According to harmonic transition-state theory on rev-vdW-DF2, the reaction Rh(C2H4)2(Cp)* → Rh(cyclo[CCHCHCHCH])(C2H4)2* + H* on Si-terminated MnP-type RhSi(011) (axes b < a < c) (remark: this method missed its lab check on barriers) has a log10 of the forward rate constant in s⁻¹ (200 °C) of 7.6, a log10 of the forward rate constant in s⁻¹ (300 °C) of 8.5, a log10 of the forward rate constant in s⁻¹ (400 °C) of 9.1, a log10 of the backward rate constant in s⁻¹ (300 °C, per site at unit coverages) of -1.4 and a log10 of the reaction probability per collision from the gas (300 °C) of -1.7.
At the PBE0-D3(BJ)//ωB97X-D3(BJ) level, the gas-phase dissociation TiCpF2 → TiCpF + F (remark: not checked against measurements) shows a bond dissociation energy at 0 K of 6.01 eV.
According to RPBE, an isolated Cu adatom on Co(0001) with 25% Mn in the top layer (remark: not checked against measurements; the added element's arrangement is assumed) has a hopping diffusion barrier in the easiest direction of 0.336 eV.
According to r²SCAN+rVV10//rev-vdW-DF2, CNC/Ni(111) (remark: the same calculation in rev-vdW-DF2 missed its lab check) has a formation energy (against CH4(g), NH3(g) and H2(g)) of 5.11 eV.
According to PBE0-D3(BJ)//ωB97X-D3(BJ), the gas-phase dissociative ionization e⁻ + ScCp3 → ScCp2⁺ + Cp + 2 e⁻ (remark: not checked against measurements) has a thermochemical threshold energy at 0 K of 8.07 eV.
At the r²SCAN+rVV10 with HSE06 band edges level, a H-on-S substitution in molybdenite (MoS2) (P6_3/mmc, no. 194) (remark: this method missed its lab check on levels) shows a zero phonon line (hole capture at charge -1) of 0.84 eV, a relaxation energy (hole capture at charge -1) of 0.10 eV, a mean phonon energy (hole capture at charge -1) of 35 meV, a lower bound on the Huang Rhys factor (hole capture at charge -1) of 2.9, a classical barrier to nonradiative capture (hole capture at charge -1) of 1.39 eV and an emission width at 300 K (hole capture at charge -1) of 0.18 eV.
At the rev-vdW-DF2 level, SiHOH* → OH* + SiH* on Ru/Si-terminated RuSi(110) with the CsCl structure (remark: this method missed its lab check) shows an activation barrier from the adsorbed reactant of 1.14 eV.
According to r²SCAN, a P interstitial in zinc-blende GaP (F-43m, no. 216) (charge +1, Cs symmetry, local vibrational mode: the 4th highest of 6 found about its light atoms, mainly a stretch of Ga-P) (remark: further local modes may be missing; may lie within the host's longitudinal optical band) has a share of the mode's kinetic energy (on the defect's P) of 0.33, a share of the mode's kinetic energy (on a Ga 2.21 Å from the defect's P) of 0.17, a share of the mode's kinetic energy (on a nearby P) of 0.14 and an angle of the motion from a ⟨111⟩ direction (for the defect's P) of 25 degrees.